## Zr2Sn (I4/mcm), neutral B interstitial, 24-atom cell
PBEsol results
density of states within about 0.4 eV of the Fermi level: 0.614 states/eV per atom

## V2MoSi (Ama2), neutral silicon-site vacancy (v_Si), 32 atoms per supercell
PBEsol results
density of states within about 0.4 eV of the Fermi level: 0.959 states/eV per atom

## Y2ZrN3 (I4/mmm), lanthanum incorporated on the yttrium sublattice (La_Y), site fraction 1/10
LDA results
density of states within about 0.4 eV of the Fermi level: 0.194 states/eV per atom

## ZrTiTe4 (P2/m)
r²SCAN results
density of states within about 0.4 eV of the Fermi level: 0.382 states/eV per atom

## IrPt2Al3 (Fmmm), germanium incorporated on the aluminum sublattice (Ge_Al) (next to 4 Al, 2 Ir and 6 Pt), site fraction 1/12
rev-vdW-DF2 results
density of states within about 0.4 eV of the Fermi level: 0.249 states/eV per atom

## Y2RhPd (P4/mmm)
rMS-RPBEl results
density of states within about 0.4 eV of the Fermi level: 0.554 states/eV per atom

## BaPtGa (P213), neutral Ga vacancy, 24-atom cell
optB88-vdW results
density of states within about 0.4 eV of the Fermi level: 0.565 states/eV per atom

## W3MoRu12 (Pmm2)
PBEsol results
density of states within about 0.4 eV of the Fermi level: 0.984 states/eV per atom

## Ba8Au2P (C2/m)
r2SCAN+D3(BJ)-ATM results
density of states within about 0.4 eV of the Fermi level: 1.078 states/eV per atom

## Co4GaAl3 (Pmmm), neutral cobalt-site vacancy (V_Co) (next to 4 Al and 4 Ga), 32 atoms per supercell
PBEsol results
density of states within about 0.4 eV of the Fermi level: 0.456 states/eV per atom

## ScVFe4 (F-43m), tungsten incorporated on the scandium sublattice (W_Sc), site fraction 1/4
r²SCAN results
remark: doubtful
density of states within about 0.4 eV of the Fermi level: 0.843 states/eV per atom
spin polarisation near the Fermi level: -22.30 %
net spin moment of the cell: 27.37 μB
largest spin moment on one atom: 2.563 μB

## Nb5WC3N3 (P3m1), neutral C vacancy (site 1 of 3), 48-atom cell
optB88-vdW results
density of states within about 0.4 eV of the Fermi level: 0.350 states/eV per atom

## ScRh3B4 (P63/m), neutral Rh vacancy, 32-atom cell
mBEEF results
density of states within about 0.4 eV of the Fermi level: 0.230 states/eV per atom

## YPd4Zn8 (C2/m)
AM05 results
density of states within about 0.4 eV of the Fermi level: 0.438 states/eV per atom

## Ti4CrGa3 (I4/mmm)
LDA results
density of states within about 0.4 eV of the Fermi level: 0.848 states/eV per atom

## Ta4VGe3 (C2/c), neutral Ge-on-Ta antisite, 32-atom cell
r2SCAN+SOC results
density of states within about 0.4 eV of the Fermi level: 0.490 states/eV per atom

## LaYPt2 (Amm2)
r2SCAN+D3(BJ)-ATM results
density of states within about 0.4 eV of the Fermi level: 0.647 states/eV per atom

## HfTiAl4 (F-43m)
rVV10 results
density of states within about 0.4 eV of the Fermi level: 0.440 states/eV per atom

## Hf3SSe3Te2 (P3m1)
rVV10 results
density of states within about 0.4 eV of the Fermi level: 0.221 states/eV per atom

## CrPtPdNi (F222)
r²SCAN results
remark: doubtful
density of states within about 0.4 eV of the Fermi level: 0.917 states/eV per atom
largest spin moment on one atom: 3.111 μB

## PtPd9Zn2 (P4/mmm)
PBEsol results
density of states within about 0.4 eV of the Fermi level: 1.102 states/eV per atom

## Mg3Sc9O2 (P-3m1), Ni substituting for Mg (site 1 of 2), 1 in 6
HSE06 results
density of states within about 0.4 eV of the Fermi level: 0.614 states/eV per atom

## Cr17SiAl9 (I4mm)
r²SCAN results
density of states within about 0.4 eV of the Fermi level: 0.708 states/eV per atom

## FePt3 (P4/mmm), Ir substituting for Pt (site 2 of 2), 1 in 24
mBEEF results
density of states within about 0.4 eV of the Fermi level: 0.720 states/eV per atom
spin polarisation near the Fermi level: 2.84 %
net spin moment of the cell: 0.225 μB
largest spin moment on one atom: 3.590 μB